Simulation summary

Within LDA against the same mixture relaxed again, SnCd3Ag4 (Pmma) (compare: mixture) is found to have a LDA energy relative to the mixture of competing phases of 35 meV/atom.
Within LDA against the same mixture relaxed again, Pm2YSi2 (P4/mbm) (compare: mixture) is found to have a LDA energy relative to the mixture of competing phases of -56 meV/atom.
Within LDA against the same mixture relaxed again, C14 Ni3Ti2Si (compare: mixture) is found to have a LDA energy relative to the mixture of competing phases of 30 meV/atom.